DFT results

We ran HSE06 hybrid DFT on Fe6NiPtN2 (P4/mmm) (ordered P4/mmm structure with 33% unlike-atom pairs) and found that its largest local magnetic moment (spin contribution) is 3.074 Bohr magnetons.